Task: estimate the MACE-MPA-0 (machine-learned potential) result for Mn substituting for W (site 1 of 2) in W3Mo3Al2 (Pmm2) (1 in 12).
Answer: energy of substitution 0.45 eV

Q: What does SevenNet-l3i5 (machine-learned potential) give for a cadmium substitutional on indium in In1 Pt7 (Fm-3m) (sublattice concentration 1/8)?
A: The energy of substitution is 0.66 eV.